First-principles data

Q: What does SCAN give for Ba2CaPbO (space group P4/mmm) (remark: doubtful: it includes the strain energy of another functional's geometry)?
A: The ΔE_mix vs. Pm-3m Ba3PbO and Pm-3m Ca3PbO is 76.93 meV/atom.